At the rev-vdW-DF2 level, BCl2* → BCl* + Cl* on Mo(110) precovered with 23.2 B/nm² (surface cell area 1.12 nm²) shows a length of the breaking Cl-B bond in the transition state of 2.31 angstrom, an abs(ν_imag) at the TS, rigid slab of 168 cm-1, a net QTAIM charge on the adsorbate in the transition state of -0.45 e and a ZPE(TS) − ZPE(reactant state) of -0.02 eV.